Computed values

[DFT-r2SCAN] LaMgB₅O₁₀ (P2₁/c) (remark: without LO-TO splitting): top optical phonon = 1460 cm-1
[DFT-PBEsol] BaGd₂O₄ (Pnma) (remark: without LO-TO splitting): top optical phonon = 553 cm-1
[r2SCAN+U] Mn₂Pd₃O₈ (C2/m) (remark: without LO-TO splitting): top optical phonon = 624 cm-1
[DFT-r2SCAN] InSiP₃ (Pnma) (remark: without LO-TO splitting): top optical phonon = 504 cm-1